DFT results

Within MACE-MPA-0+D3(BJ) (machine-learned potential), CdCl2-type MgCl2 (biaxially strained by +1.2% in the (0001) plane) (remark: without LO-TO splitting) is found to have a highest-frequency Γ mode without LO–TO splitting of 316 cm^-1.